First-principles data

Within rev-vdW-DF2, adsorbed H on Cl-precovered (5.7 nm⁻²) Ni-terminated δ-Ni2Si(100) (cell axes ordered b < a < c) (supercell area of 1.05 nm²) (remark: this method missed its lab check on clean surfaces) is found to have a formation energy referenced to gas-phase H2 of -0.28 eV and a change in adsorption energy relative to the clean surface (positive = weaker binding) of -0.01 eV.

Within rev-vdW-DF2, P adatom on Al-terminated Ni2Al3(10-11) (remark: this method missed its lab check) is found to have a formation energy relative to PH3(g) and H2(g) of -2.06 eV.

interstitial oxygen near the interface between amorphous HfO2 and the underlying amorphous InGaZnO4 (1.6 Å into the amorphous InGaZnO4 from interface 1, bonded to 1 In + 1 O + 1 Zn at charge 0, bonded to 1 Hf + 1 In + 1 Zn at charge -2, Fermi level at the VBM of amorphous InGaZnO4, against O2 molecules) was studied in HSE06 (remark: one site in one model; includes a wider rearrangement of the stack; not converged with the cell's size; not checked against measurements), where its defect formation energy in charge state -2 equals 4.47 eV.

Within HISS, La on Si's site near the interface of SiO2 on the polar faces of 4H-SiC (0.9 Å into the 4H-SiC from interface 2, the C face, (000-1), of 4H-SiC against SiO2, at a site bonded to 4 C, Fermi level at the VBM of 4H-SiC, against double hcp La and Si) (remark: one site in one model; includes a wider rearrangement of the stack; not converged with the cell's size; its depth differs with its charge; a hybrid's energy for a metal is a doubtful reference; not checked against measurements) is found to have a defect formation energy in charge state -3 of 12.59 eV.

Within HISS, a substitutional fluorine impurity (F_O) in amorphous In-Ga-Zn-O of composition In:Ga:Zn = 1:1:2 (averaged over sites, EF = CBM, ½F2 and ½O2 references) (remark: a learned potential made the glass; not checked against measurements) is found to have a formation energy in charge state +1 of -0.33 eV.

CH2OH on CH2CHCHCH2-precovered Ru(0001) (2.0 CH2CHCHCH2/nm²) (supercell area of 1.02 nm²) was studied in r²SCAN+rVV10//rev-vdW-DF2 (remark: the same calculation in rev-vdW-DF2 missed its lab check on clean surfaces), where its ΔE_form with CH4, H2O and H2 gases as the energy reference equals 0.96 eV and its change in adsorption energy relative to the clean surface (positive = weaker binding) equals 0.22 eV.

Al(N(CH3)2)(Me-amd) adsorbed on Al/Cu-terminated θ-CuAl2(101) (Me-amd: N,N'-dimethylacetamidinate) was studied in optB88-vdW//rev-vdW-DF2 (remark: the same calculation in rev-vdW-DF2 missed its lab check), where its formation energy (reference phases: Al(s), CH4(g), NH3(g), H2(g)) equals 2.95 eV.

N on O's site near the interface of monoclinic HfO2(001) on amorphous SiO2 (0.5 Å into the monoclinic HfO2 from interface 2, at a site bonded to 2 Hf + 1 Si, Fermi level at the VBM of monoclinic HfO2, against N2 molecules and O2 molecules) was studied in HISS (remark: one site in one model; not checked against measurements), where its defect formation energy in charge state +2 equals 2.28 eV, its defect formation energy in charge state +1 equals 3.80 eV, its defect formation energy in charge state 0 equals 5.19 eV and its defect formation energy in charge state -1 equals 8.01 eV.

Within optB88-vdW//rev-vdW-DF2, CH2OH on F/Rh(111) at an F precoverage of 11.9 atoms/nm² (supercell area of 1.01 nm²) (remark: the same calculation in rev-vdW-DF2 missed its lab check on clean surfaces; includes a transfer of charge that depends on the cell, and is probably overstated) is found to have a ΔE_form with CH4, H2O and H2 gases as the energy reference of -0.17 eV.

CH2CN adsorbate on Al/Cu-terminated η2-CuAl(001) slab (axes b < c < a) was studied in RPBE//rev-vdW-DF2 (remark: the same calculation in rev-vdW-DF2 missed its lab check), where its ΔE_form with CH4, NH3 and H2 gases as the energy reference equals 2.81 eV.

Within r²SCAN+rVV10//rev-vdW-DF2, Ir(cod)Cp adsorbed on Ir(111) precovered with 7.4 O per nm² (1.61 nm² cell, cod: 1,5-cyclooctadiene) (remark: the same calculation in rev-vdW-DF2 missed its lab check on clean surfaces) is found to have a formation energy (against Ir(cod)Cp(g)) of -1.84 eV and a change in adsorption energy relative to the clean surface (positive = weaker binding) of -0.28 eV.

Within r²SCAN, interstitial H near SiO2 on polar Al0.25Ga0.75N faces (interface 2: N-polar Al0.25Ga0.75N (000-1) vs. amorphous SiO2, site 3.6 Å inside the SiO2, bonded to 1 O when charged +1, to 1 Ga when charged -1, Fermi level at the Al0.25Ga0.75N valence-band top, with respect to H2 molecules) (remark: one site in one model; includes a wider rearrangement of the stack; not checked against measurements) is found to have a defect formation energy in charge state -1 of 2.92 eV.